DFT results

Formula; Symmetry; System; Theory; Result
IrRhZnGa; F-43m; -; r2SCAN+rVV10+SOC; volume 13.3 Å³/atom
ordered BaS0.25Se0.75; Cmmm; +2.4% biaxial strain in the (100) plane; HSE06; computed band gap 2.85 eV